DFT results

Crystal & Symmetry & Case & Theory & Remark & Result \\
\hline
In$_2$Si$_2$O$_7$ & C2/m & Ge atom occupying an In lattice site, 1 in every 6 substituted & HSE & - & ΔE$_{sub}$ 2.59 eV \\
TaMn$_2$Ga & Fm-3m & Nb atom occupying a Ta lattice site, 1 in every 8 substituted & DFT-LDA & - & electronic density of states near the Fermi level (within about 0.4 eV) 0.923 states/eV per atom; spin polarisation in the vicinity of the Fermi level -63.63 %; total spin magnetic moment of the cell 15.9 μ_B; max. atomic spin moment m$_s$ 1.161 μ_B \\
ScSeS (001) & C2/m & 15.1 Å thick film & HSE & - & surface energy per unit area 0.32 J/m^2 \\
Ta$_2$Sn$_3$S$_2$Se$_8$ & P3m1 & neutral vacant Se site (site 3 of 8), 45-atom cell, chemical potentials of the pure elements & rVV10 & doubtful: a reported test of magnetic order or of stability may not show what is said of it & defect formation energy 2.23 eV \\
Hf$_2$ZrN$_2$ & R3m & - & PET-OMat-S (machine-learned potential) & - & elastic tensor component C$_{44}$ 54.73 GPa; Poisson's ratio from the Hill-averaged bulk and shear moduli 0.304; aggregate compressional wave velocity V$_P$ 5.053 km s⁻¹; aggregate shear-wave velocity V$_S$ 2.682 km s⁻¹; elastic Debye temperature θ$_D$ 368.0 K \\
Mg$_4$Pd$_5$Au$_4$ & P-1 & Fe atom occupying a Pd lattice site (next to 3 Au, 5 Mg and 4 Pd), 1 in every 10 substituted & HISS & - & electronic density of states near the Fermi level (within about 0.4 eV) 0.260 states/eV per atom; spin polarisation in the vicinity of the Fermi level -1.43 %; total spin magnetic moment of the cell 3.651 μ_B; max. atomic spin moment m$_s$ 3.631 μ_B \\
Li2CdSiS4 & I-4 & (100) surface, 8.4 Å film & GGA-PBEsol & - & valence band maximum below the vacuum level 5.47 eV \\
Mo$_4$Cr$_2$S$_4$AsSe$_7$ & Pm & near pair & HSE12s & - & calculated gap between the highest occupied and lowest unoccupied levels 0.000 eV; max. atomic spin moment m$_s$ 2.894 μ_B \\
FeIr$_2$Pd (11-20) & R3m & 5.4 Å thick film & HSE & - & magnetization M 1.05 μB/atom \\
Co & Fm-3m & W substituting for Co, 1 in 27 & LDA (VWN) & doubtful & total spin magnetic moment of the cell 37.79 μ_B \\
Ag$_2$ZnSiO$_4$ (100) & I-4 & 7.4 Å thick film & GGA-PBEsol & - & surface energy per unit area 0.87 J/m^2 \\
AgSn$_4$Se$_5$ (110) & I4/m & 13.0 Å thick film & DFT-LDA & - & calculated VBM–CBM gap 0.00 eV \\
GdP$_5$ & P2$_1$/m & - & GGA-PBEsol & - & max. atomic spin moment m$_s$ 6.968 μ_B \\
Ni2Ge & P63/mmc & Pd substituting for Ni (11-fold site), 1 in 24 & GGA-PBEsol & - & ΔE$_{sub}$ 0.32 eV \\
W$_2$Mo$_5$CrN$_8$ & P3m1 & C atom occupying a N lattice site (site 5 of 8), C doping level: 4.17% & r²SCAN & - & electronic density of states near the Fermi level (within about 0.4 eV) 0.446 states/eV per atom \\
FePtCu & Imm2 & neutral vacant Pt site, 27-atom cell, chemical potentials of the pure elements & SevenNet-l3i5 (machine-learned potential) & doubtful: it relaxed to a cell whose proportions differ from the given one's by over 8% & defect formation energy 1.56 eV \\